Calculated properties

At the PBEsol level, CrB-type ZrPt shows a ρ of 12.73 g cm⁻³, a mean nearest-neighbour distance of 2.755 Å, a lattice constant a of 3.386 Å, a lattice parameter b of 10.31 Å, a c-axis lattice parameter of 4.278 Å and an average nearest-neighbor distance around Pt (CN = 9) of 2.827 Å.